compound & symmetry & theory & compression modulus [GPa] \\
\hline
In2GaAlSb2P2 & P1 & DFT-PBEsol & 60 \\
InCuSb & F-43m & PET-OMat-S (machine-learned potential) & 61 \\
InGa5Se5S & Cm & PET-OMAD-S+D3(BJ) (machine-learned potential) & 38 \\
Na4GaBr5 (sodium gallium bromide) & I4/m & PET-OMat-S (machine-learned potential) & 19 \\
K2Tl3InI6 (potassium thallium indium iodide) & C2 & DFT-HSE06 & 13 \\
Li2YBiTe4 (lithium yttrium bismuth telluride) & P2/m & PET-OMat-S (machine-learned potential) & 31 \\
CdHg3TeSe3 & Cm & DFT-PBEsol & 49 \\
CsRbAgSb & Ama2 & DFT-PBEsol & 16 \\
AgGaSiSe4 & I-4 & DFT-PBEsol & 36 \\
Cd2Si2BiAs3 & C2 & PET-MAD-S 1.6 (machine-learned potential) & 57 \\
Pd5Pt3Si4 (palladium platinum silicide) & I-42m & DFT-HSE06 & 193 \\
Sc-Nb-Cr compound ScNbCr4 & F-43m & DFT-HSE06 & 216 \\
LaNiZnSi (lanthanum nickel zinc silicide) & R3m & DFT-PBEsol & 94 \\
P2Se3 & P-3m1 & rVV10 & 42 \\
CdHgZn3Te5 & R3m & DFT-PBEsol & 46 \\
Ca2CN2Cl2 & C2/m & PET-OMAD-S (machine-learned potential) & 53 \\
WNb2VC4 (tungsten niobium vanadium carbide) & Pmm2 & SevenNet-l3i5 (machine-learned potential) & 269 \\
Ga3AlAsSbP2 & Pmm2 & PET-MAD-S 1.6 (machine-learned potential) & 67 \\
Ga2CO & P-4m2 & DFT-PBEsol & 150 \\
InMnVH6 & P312 & DFT-PBEsol & 48 \\
In5AlAs3Sb3 & P3m1 & DFT-PBEsol & 50 \\
ZrHf2TaN4 (zirconium hafnium tantalum nitride) & P2/m & DFT-PBEsol & 296 \\
CaMg2Pt2 & I4/mmm & MACE-MPA-0 (machine-learned potential) & 75 \\
AsPO4 & Cmcm & SevenNet-l3i5 (machine-learned potential) & 23 \\